| crystal | system | theory | Hirshfeld spin population on the isopropoxo ligand |
|---|---|---|---|
| gaseous GeCl2(OiPr) | name: dichloro(isopropoxo)germanium | ωB97X-D3(BJ) | 0.15 |